DFT results

When an isolated Ni adatom at the B-type step (triangular microfacet) on Os(0001) is calculated with transition-state theory on PBEsol with r2SCAN+rVV10's prefactor (remark: the same calculation in r2SCAN+rVV10 missed its lab check on barriers), the k_hop,down per path (T = 25 °C) is 32000 s⁻¹, the k_hop,down per path (T = 100 °C) is 1.2e+06 s⁻¹, the k_hop,down per path (T = 250 °C) is 7.9e+07 s⁻¹ and the k_hop,down per path (T = 400 °C) is 7.9e+08 s⁻¹.